Computed values

Task: estimate the r2SCAN result for Cu5Ag2Ni [R3m] (remark: doubtful: the k-mesh, or the interpolation on it, may be too coarse).
Answer: a-axis length 2.652 angstrom and unit cell dimension c 50.84 angstrom

Task: estimate the HSE06 result for the Ru_Cd defect in chalcopyrite cadmium silicon diarsenide (sublattice concentration 1/10).
Answer: a-axis length 5.897 angstrom, unit cell dimension c 10.89 angstrom, ⟨d⟩ from the doped site to its 4 NNs 2.455 angstrom and per-atom volume change ΔV/V0 -1.293 %

Task: estimate the r2SCAN result for the Ag_Zn defect (site 1 of 3) in Zn5Mg2O7 [C2/m] (sublattice concentration 1/15).
Answer: a-axis length 9.980 angstrom, unit-cell edge length b 2.999 angstrom, unit cell dimension c 9.179 angstrom, ⟨d⟩ from the doped site to its 6 NNs 2.274 angstrom and per-atom volume change ΔV/V0 1.515 %

Q: What does HSE06 give for Hf2PbBaO6 [Imm2]?
A: The a-axis length is 5.851 angstrom, the unit-cell edge length b is 8.270 angstrom, the unit cell dimension c is 5.901 angstrom, the density ρ is 9.277 g/cc, the mean nearest-neighbor separation is 2.158 angstrom and the mean Hf–neighbor distance (6 nearest neighbors) is 2.080 angstrom.